Computed values

r2SCAN gives CuTaO₃F in P1̄ (T = 600 K) a cubic forces at classical thermal displacements percent of harmonic of 21, a four phonon percent of heat carrying phonons scattering of 14 and a tunnelling percent of conductivity of 13.

r²SCAN+U gives sodium strontium iron fluoride (NaSrFeF₆) in P2₁2₁2₁ (T = 300 K) a cubic forces at classical thermal displacements percent of harmonic of 22, a four phonon percent of heat carrying phonons scattering of 25 and a tunnelling percent of conductivity of 60.

r2SCAN gives Cu2MgMnS4 in I-42m (at 300 K) a cubic forces at classical thermal displacements percent of harmonic of 25, a four phonon percent of heat carrying phonons scattering of 18 and a tunnelling percent of conductivity of 2.

r2SCAN predicts that AgCuPO4 in P21/c (at 300 K) has a cubic forces at classical thermal displacements percent of harmonic of 15, a four phonon percent of heat carrying phonons scattering of 18 and a tunnelling percent of conductivity of 41.

r²SCAN+rVV10 gives Zn2Sn2Sb3P in C2 (at 600 K) a cubic forces at classical thermal displacements percent of harmonic of 26, a four phonon percent of heat carrying phonons scattering of 21 and a tunnelling percent of conductivity of 2.

r2SCAN predicts that barium magnesium rhenium nitride (Ba₂MgReN₄) in P2₁/m (T = 300 K) has a cubic forces at classical thermal displacements percent of harmonic of 17, a four phonon percent of heat carrying phonons scattering of 6 and a tunnelling percent of conductivity of 3.

r2SCAN gives ZrNb3O6 in R-3 (at 300 K) a cubic forces at classical thermal displacements percent of harmonic of 12, a four phonon percent of heat carrying phonons scattering of 2 and a tunnelling percent of conductivity of 2.

r²SCAN+U predicts that MnPtGeO6 in P-31c (at 600 K) has a cubic forces at classical thermal displacements percent of harmonic of 17, a four phonon percent of heat carrying phonons scattering of 4 and a tunnelling percent of conductivity of 10.